First-principles data

silver ruthenium fluoride Ag₂RuF₈ [#12], (100) surface, top layer F, then Ag; r2SCAN; surface energy: 0.18 J m⁻²
scandium iridium silicide Sc₄Ir₇Si₆ [#229], (211) surface, top layer a half-occupied layer of Sc, then Si; r2SCAN; surface energy: 2.14 J m⁻²